magnesium tantalate (Pbcn) / NEVPT2 / Ni²⁺ ³A_2 → ³T_2 transition energy 0.91 eV / Ni²⁺ ³A_2 → ³T_1(F) transition energy 1.58 eV / ligand-field excitation energy to the ³T_1(P) state of nickel(II) 3.21 eV